DFT results

At the PBE0-D3(BJ)//ωB97X-D3(BJ) level, the product complex of the gas-phase protolysis Ir(acac)(CO)2 + H2O2 → Ir(OOH)(CO)2 + Hacac (singlet; Hacac: acetylacetone (enol), acac: acetylacetonate) (remark: not checked against measurements) shows an enthalpy at 298 K relative to the separated reactants of 33.2 kJ/mol.
According to PBE0-D3(BJ)//ωB97X-D3(BJ), the product complex of the gas-phase ligand exchange SiF4 + Al(CH3)2Cl → SiClF3 + Al(CH3)2F (singlet) (remark: not checked against measurements) has an enthalpy at 298 K relative to the separated reactants of 6.8 kJ/mol.
At the PBE0-D3(BJ)//ωB97X-D3(BJ) level, the product complex for the gas-phase ligand-exchange reaction GaF₃ + Zn(C₂H₅)₂ → Ga(C₂H₅)F₂ + Zn(C₂H₅)F (singlet) (remark: not checked against measurements) shows an enthalpy at 298 K relative to the separated reactants of -213.3 kJ/mol.
According to PW6B95-D3(BJ)//ωB97X-D3(BJ), the pre-reaction complex of the gas-phase ligand exchange WO₂Cl₂ + BH₃ → WH(O)₂Cl + BH₂Cl (singlet) (remark: not checked against measurements) has an enthalpy at 298 K relative to the separated reactants of -101.0 kJ/mol.
According to ωB97M-V//ωB97X-D3(BJ), the product complex of the gas-phase reaction Al(CH3CH(CH3)O)(CH3)2 + Si(OH)(CH3)(OSiH3)2 → Al(OSi(CH3)(OSiH3)2)(CH3)2 + CH3CH(CH3)OH (singlet; second reactant: a molecular model of a silanol beside a methyl; surface modeled: a low-k organosilicate) (remark: not checked against measurements) has an enthalpy at 298 K relative to the separated reactants of -149.0 kJ/mol.
At the ωB97M-V//ωB97X-D3(BJ) level, the reactant complex of the gas-phase reaction Hf(N(CH3)2)3Cp + SiH3NHSiH3 → Hf(N(SiH3)2)(N(CH3)2)2Cp + HN(CH3)2 (singlet; second reactant: a molecular model of an imide bridge; surface modeled: silicon nitride) (remark: not checked against measurements) shows an enthalpy at 298 K relative to the separated reactants of -34.3 kJ/mol.
According to r2SCAN-D4//ωB97X-D3(BJ), the precursor complex for gas-phase formation of MoO(OH)₂Cl₂ by addition of MoO₂Cl₂ and H₂O (singlet) (remark: not checked against measurements) has an enthalpy at 298 K relative to the separated reactants of -33.7 kJ/mol.
At the r2SCAN-D4//ωB97X-D3(BJ) level, the product complex (PC) for the silylation WOF₄(g) + SiH₄(g) → WO(SiH₃)F₃(g) + HF(g) (singlet) (remark: not checked against measurements) shows an enthalpy at 298 K relative to the separated reactants of 111.8 kJ/mol.
According to PBE0-D3(BJ)//ωB97X-D3(BJ), a reaction intermediate of RhF₆ + Al(CH₃)₃ → Rh(CH₃)F₅ + Al(CH₃)₂F (ligand exchange, gas phase) (quartet, whose only reacting bonds are the old Rh-F and the new Al-F) (remark: not checked against measurements) has an enthalpy at 298 K relative to the separated reactants of -348.8 kJ/mol.
At the ωB97M-V//ωB97X-D3(BJ) level, the reactant complex of the gas-phase insertion MoCl4 + SiF2 → Mo(SiClF2)Cl3 (triplet) (remark: not checked against measurements) shows an enthalpy at 298 K relative to the separated reactants of -28.1 kJ/mol.
At the PBE0-D3(BJ)//ωB97X-D3(BJ) (ωB97X-V for some structures) level, the reactant complex of the gas-phase reaction Ru(cymene) + Si(OH)(NH2)3 → RuH(OSi(NH2)3)(cymene) (triplet; second reactant: a molecular model of a silanol on nitride; surface modeled: silicon nitride; cymene: p-cymene) (remark: not checked against measurements) shows an enthalpy at 298 K relative to the separated reactants of -119.0 kJ/mol.
According to PBE0-D3(BJ)//ωB97X-D3(BJ), the precursor complex for gas-phase formation of W(NH₂)(OH)Cl₄ by addition of WOCl₄ and NH₃ (singlet) (remark: not checked against measurements) has an enthalpy at 298 K relative to the separated reactants of -68.0 kJ/mol.
At the PW6B95-D3(BJ)//ωB97X-D3(BJ) level, the reactant complex of the gas-phase oxidative addition RhCl(CO)2 + H2O → RhH(OH)Cl(CO)2 (singlet) (remark: not checked against measurements) shows an enthalpy at 298 K relative to the separated reactants of -101.3 kJ/mol.
At the ωB97M-V//ωB97X-D3(BJ) level, the reactant complex of the gas-phase ligand exchange MoH2Cp2 + Zn(C2H5)2 → MoH(C2H5)Cp2 + ZnH(C2H5) (singlet) (remark: not checked against measurements) shows an enthalpy at 298 K relative to the separated reactants of -44.0 kJ/mol.
At the r2SCAN-D4//ωB97X-D3(BJ) (ωB97X-V for some structures) level, the product complex of the gas-phase ligand exchange RuF5 + AlH(CH3)2 → RuHF4 + Al(CH3)2F (quartet) (remark: not checked against measurements) shows an enthalpy at 298 K relative to the separated reactants of -405.4 kJ/mol.
At the r2SCAN-D4//ωB97X-D3(BJ) level, the reactant complex of the gas-phase protolysis MoOCl4 + (CH3)3CNH2 → MoO((CH3)3CNH)Cl3 + HCl (singlet) (remark: not checked against measurements) shows an enthalpy at 298 K relative to the separated reactants of -84.6 kJ/mol.
According to PW6B95-D3(BJ)//ωB97X-D3(BJ), the entrance-channel complex of the gas-phase RhCl₃ + NH₃ → RhH(NH₂)Cl₃ oxidative addition (singlet) (remark: not checked against measurements; a ground state's spin is unsure) has an enthalpy at 298 K relative to the separated reactants of -137.2 kJ/mol.
According to PBE0-D3(BJ)//ωB97X-D3(BJ), the product complex of the gas-phase ligand exchange InCp + AlCl3 → InCl + AlCpCl2 (singlet) (remark: not checked against measurements) has an enthalpy at 298 K relative to the separated reactants of -98.8 kJ/mol.
At the ωB97M-V//ωB97X-D3(BJ) level, an intermediate of the gas-phase reaction HfCp2Cl2 + HOSiH2OSiH2OH → Hf(OSiH2OSiH2OH)CpCl2 + CpH (singlet, whose only reacting bonds are the old H-O and the new Hf-O and the new H-C; path: direct proton transfer from the second OH; second reactant: a molecular model of a pair of neighbouring silanols; surface modeled: silica) (remark: not checked against measurements) shows an enthalpy at 298 K relative to the separated reactants of -71.7 kJ/mol.
At the r2SCAN-D4//ωB97X-D3(BJ) level, the pre-reactive complex for the protonolysis reaction CuI + CH₃OH → Cu(CH₃O) + HI in the gas phase (singlet) (remark: not checked against measurements) shows an enthalpy at 298 K relative to the separated reactants of -121.1 kJ/mol.
According to PW6B95-D3(BJ)//ωB97X-D3(BJ), the pre-reactive complex for the protonolysis reaction ZrCl₄ + N₂H₄ → Zr(NH₂NH)Cl₃ + HCl in the gas phase (singlet) (remark: not checked against measurements) has an enthalpy at 298 K relative to the separated reactants of -105.8 kJ/mol.
According to PBE0-D3(BJ)//ωB97X-D3(BJ), the product complex of the gas-phase reaction Ru(EtCp)2 + SiH(NH2)3 → RuH(EtCp) + Si(NH2)3(cyclo[C(CH2CH3)CHCHCHCH]) (singlet; second reactant: a molecular model of a hydride on nitride; surface modeled: silicon nitride) (remark: not checked against measurements) has an enthalpy at 298 K relative to the separated reactants of 84.9 kJ/mol.
At the PW6B95-D3(BJ)//ωB97X-D3(BJ) level, the reactant complex of the gas-phase abstraction Ru(EtCp)(dmpd) + H → Ru(CH3C(CH2)CHC(CH2)CH2)(EtCp) + H2 (doublet; dmpd: 2,4-dimethylpentadienyl) (remark: not checked against measurements) shows an enthalpy at 298 K relative to the separated reactants of -78.3 kJ/mol.
According to ωB97M-V//ωB97X-D3(BJ), the reactant complex of the gas-phase reaction Si(OCH3)3(CH2CH2CH3) + Si(OH)(NH2)3 → Si(NH2)3(OSi(OCH3)2(CH2CH2CH3)) + CH3OH (singlet; second reactant: a molecular model of a silanol on nitride; surface modeled: silicon nitride) (remark: not checked against measurements) has an enthalpy at 298 K relative to the separated reactants of -34.1 kJ/mol.